Computed values

monoclinic HfO2 in P21/c, F on O's site next to Sc on Hf's site, charge +1, spin 1/2, on the O site with 3 Hf at a mean 2.08 Å, about C1 symmetry, nucleus: Hf with 7 O at 2.04 to 2.23 Å, 2.23 Å from the atom with the most spin / PBEsol on HSE06 geometries (remark: the isotropic part lacks core polarization) / isotropic component of the ¹⁷⁷Hf hyperfine tensor -11.0 MHz / dipolar ¹⁷⁷Hf hyperfine coupling constant T (A∥ = a_iso + 2T) -0.32 MHz